Calculated properties

Within r2SCAN, Se substituting for As (site 2 of 2) in Ba2GeAs2 [P21/c] (1 in 16) is found to have a substitutional energy of -0.76 eV.